With LDA, we obtain for the polar Pca2₁ phase of Hf0.5Zr0.5O2 with 6.25 cat.% Ca and compensating vacancies on 3.12% of O sites ((111) film, -2% biaxial strain, one Hf15Zr15Ca2O62 SQS) (remark: not checked against measurements) a mean static relative permittivity at constant strain of 23.3, a static dielectric constant perpendicular to the film plane at constant strain of 24.6, a mean electronic dielectric constant of 5.19, a static dielectric constant along the long a axis at fixed strain of 19.3, a constant-strain static dielectric constant, b-axis component of 22.4 and a static dielectric tensor component ε_33 at fixed strain, with 3 along the polar axis c of 28.1. With LDA, we obtain for the polar Pca2₁ phase of HfO2 with 3.12 cat.% Be and compensating vacancies on 1.56% of O sites ((111) film, 0% biaxial strain, one Hf31BeO63 SQS) (remark: not checked against measurements) a mean static relative permittivity at constant strain of 21.1, a static dielectric constant perpendicular to the film plane at constant strain of 21.8, a mean electronic dielectric constant of 5.08, a static dielectric constant along the long a axis at fixed strain of 18.7, a constant-strain static dielectric constant, b-axis component of 23.0 and a static dielectric tensor component ε_33 at fixed strain, with 3 along the polar axis c of 21.4. Calculations on TiO2:Al (rutile, 4 Al_Ti + 2 V_O in 12 f.u.) (one quasi-random cell, stress-free, space group Pm, the ideal rutile cell's axes a ≤ b, single domain at 0 K and fixed strain) with LDA (remark: the same calculation in r2SCAN+rVV10 missed its lab check; undoped rutile TiO2 comes out much too soft) yield an average static dielectric constant of 35.9, a static dielectric constant along a of 36.9, a b-axis static dielectric constant of 36.9 and a static dielectric constant along c of 34.0. Calculations on a (100) superlattice of rutile TiO2 and SiO2 (3 and 1 cation planes in turn, stress-free, space group P2/m, the ideal rutile cell's axes, single domain at 0 K and fixed strain) with GGA-PBEsol (remark: the same calculation in r2SCAN+rVV10 missed its lab check; undoped rutile TiO2 comes out much too soft) yield an average static dielectric constant of 117, an out-of-plane static dielectric constant of 49.0, a static dielectric constant along a of 49.2, a b-axis static dielectric constant of 55.9 and a static dielectric constant along c of 245. With r²SCAN, we obtain for Hf0.5Zr0.5O2:Y (6.25 cat%) in the monoclinic P21/c phase with compensating V_O on 1.56% of sites (polar-phase (001) in-plane lattice, ε_∥ = -3%, this phase in its lowest-energy epitaxial orientation, single quasirandom Hf15Zr15Y2O63 supercell) (remark: not checked against measurements) a mean static relative permittivity at constant strain of 17.5, a static ε_zz at fixed strain, z along the film normal, the long axis along z and the twofold axis normal to z of 15.4, a mean electronic dielectric constant of 4.65, a smallest principal component of the clamped static dielectric tensor of 15.1, a middle eigenvalue of the static dielectric tensor at fixed strain of 18.2 and an ε_max^S (static, largest principal value) of 19.1. With LDA, we obtain for a rutile TiO2 supercell (8 formula units) with 4 Ge substituting for Ti (1 SQS, zero stress, SG Cm, ideal rutile axes a ≤ b, single domain, 0 K, const. strain) (remark: the same calculation in r2SCAN+rVV10 missed its lab check; the cell is polar, so this may be a frozen ferroelectric's response; undoped rutile TiO2 comes out much too soft) an average static dielectric constant of 43.0, a static dielectric constant along a of 46.5, a b-axis static dielectric constant of 46.5 and a static dielectric constant along c of 36.0. With LDA, we obtain for Ca2HfO4 (Ruddlesden-Popper) ((001) film at 0% biaxial strain, space group Pbca, the ideal Ruddlesden-Popper cell's axes a ≤ b, single domain at 0 K and fixed strain) (remark: not checked against measurements) an average static dielectric constant of 18.3, a static dielectric constant ε_s normal to the film plane of 14.1, a static dielectric constant along a of 20.4, a b-axis static dielectric constant of 20.4 and a static dielectric constant along c of 14.1. With r²SCAN, we obtain for the polar Pca2₁ phase of HfO2 with 6.25 cat.% Nd and compensating vacancies on 1.56% of O sites ((001) film, +2% biaxial strain, one Hf30Nd2O63 SQS) (remark: not checked against measurements) a mean static relative permittivity at constant strain of 25.4, a static dielectric constant perpendicular to the film plane at constant strain of 26.6, a mean electronic dielectric constant of 4.65, a static dielectric constant along the long a axis at fixed strain of 20.9, a constant-strain static dielectric constant, b-axis component of 28.6 and a static dielectric tensor component ε_33 at fixed strain, with 3 along the polar axis c of 26.6. With r²SCAN, we obtain for the tetragonal (P42/nmc) phase of ZrO2 with cation-site Y on 3.12% of cation sites and anion-site F on 1.56% of anion sites (zero pressure, one Zr31YO63F SQS) (remark: the same calculation in r2SCAN+rVV10 missed its lab check) a mean static relative permittivity at constant strain of 57.3, a smallest principal component of the clamped static dielectric tensor of 18.3, a middle eigenvalue of the static dielectric tensor at fixed strain of 73.7 and an ε_max^S (static, largest principal value) of 79.9. Calculations on Ce-doped t-HfO2 (P42/nmc, 12.5% cation substitution, dopants clustered on adjacent sites) (Hf28Ce4O64 supercell, zero stress) with GGA-PBEsol (remark: the same calculation in r2SCAN+rVV10 missed its lab check; the tetragonal cell is distorted, and is tetragonal only on average; the cell is held, and may deform if free; functionals disagree widely) yield a mean static relative permittivity at constant strain of 83.9, a smallest principal component of the clamped static dielectric tensor of 21.4, a middle eigenvalue of the static dielectric tensor at fixed strain of 81.2 and an ε_max^S (static, largest principal value) of 149.1. With GGA-PBEsol, we obtain for HfO2:Pb (3.12 cat%) in the monoclinic P21/c phase with compensating V_O on 1.56% of sites (zero pressure, one Hf31PbO63 SQS) a mean static relative permittivity at constant strain of 18.9, a smallest principal component of the clamped static dielectric tensor of 15.7, a middle eigenvalue of the static dielectric tensor at fixed strain of 19.8 and an ε_max^S (static, largest principal value) of 21.1. Calculations on the polar Pca2₁ phase of Hf0.75Zr0.25O2 with 6.25 cat.% Ga and compensating vacancies on 1.56% of O sites (zero pressure, one Hf23Zr7Ga2O63 SQS) with GGA-PBEsol yield a mean static relative permittivity at constant strain of 24.4, a static dielectric constant along the long a axis at fixed strain of 20.8, a constant-strain static dielectric constant, b-axis component of 25.6 and a static dielectric tensor component ε_33 at fixed strain, with 3 along the polar axis c of 26.8.